DFT results

Calculations on NbMnCoIr (space group Pmmm, No. 47) with DFT-r2SCAN yield a DOS at EF with SOC of 0.46 per eV per atom and an atomization energy per atom with SOC of 5.47 eV per atom.
Calculations on VTeSe4 (space group C2/m) with r2SCAN+rVV10 yield a DOS at EF with SOC of 0.19 per eV per atom.